At the HISS level, O vacancy with added N near the amorphous Al2O3/amorphous InGaZnO4 interface (6.6 Å into the a-InGaZnO4 from interface 2) (remark: one site in one model; a lower structure may be missing; the defect moves or rebonds away from this site; includes a wider rearrangement of the stack; an unsure charge correction; not checked against measurements) shows a binding energy (positive if bound) relative to a free N atom (Fermi level at the VBM of amorphous InGaZnO4) of 10.55 eV and a binding energy (positive if bound) relative to a free N atom (Fermi level at mid-gap of amorphous InGaZnO4) of 5.22 eV.